First-principles data

- hexagonal Co₆SnGeSi in P6̄: GGA-PBE DOS near E_F (about ±0.2 eV) 1.035 states/eV per atom, spin polarization near the Fermi level -56.65 %, largest on-site spin moment 1.079 μB
- TaVN2 in P3m1, -3% uniaxial strain along [0001]: r²SCAN lattice parameter a 3.557 angstrom, lattice constant c 12.26 angstrom, volumetric mass density 9.638 g/cm3, mean nearest-neighbor separation 1.995 angstrom, shortest V–neighbor distance in the first coordination shell 1.912 angstrom, distance from vanadium to the furthest atom in its first coordination sphere 2.070 angstrom
- trigonal Zr₅VC₄ in P3̄m1: PET-OMat-S (machine-learned potential) average volume per atom 15 Å³/atom
- cubic GdPtHgCd in F4̄3m: r²SCAN DOS near E_F (about ±0.2 eV) 0.539 states/eV per atom, average Fermi velocity 7.367 10⁵ m/s, spin polarization near the Fermi level 6.15 %, largest on-site spin moment 7.104 μB